{"compound": "bare Rh(111)", "system": "ordered monolayer of the thiol C7H8S (R-SH → RS* + ½ H2, R = benzyl)", "method": "BEEF-vdW on rev-vdW-DF2 geometries", "remark": "this kind of calculation missed its lab check", "packing density with the lowest energy per molecule among 3.22, 4.02 and 4.6 [molecules/nm²]": 4.02}
{"compound": "pristine (0001) facet of Ti", "system": "ordered monolayer of the phosphonic acid C12H27O3P (R-PO(OH)2 → RPO3H* + ½ H2, R = dodecyl)", "method": "optB88-vdW on rev-vdW-DF2 geometries", "remark": "this kind of calculation missed its lab check; r2SCAN+rVV10's magnetism here may be an artefact; at one density or more, without spin, though the layer may be magnetic; at one density or more, a packing that reacted further is lower, so the layer may not last", "packing density with the lowest energy per molecule among 3.37, 3.85 and 4.49 [molecules/nm²]": 4.49}
{"compound": "bare TiC(100)", "system": "ordered monolayer of the carboxylic acid C7H6O2 (R-COOH → RCOO* + ½ H2, R = phenyl)", "method": "r²SCAN+rVV10 on rev-vdW-DF2 geometries", "remark": "this kind of calculation missed its lab check", "packing density with the lowest energy per molecule among 3.06, 3.57 and 4.29 [molecules/nm²]": 4.29}
{"compound": "hydroxylated rutile SnO2(110), with 4.7 terminal OH and 4.7 bridging OH per nm²", "system": "ordered monolayer of the silanetriol C6H8O3Si (O-H* + R-Si(OH)3 → O-Si(OH)2R* + H2O, R = phenyl)", "method": "rev-vdW-DF2", "remark": "this kind of calculation missed its lab check; sensitive to the slab's thickness; the silanes aren't cross-linked; at one density or more, includes a rearrangement of the surface", "most favorable packing density by energy per molecule (3.11 or 4.66) [molecules/nm²]": 3.11}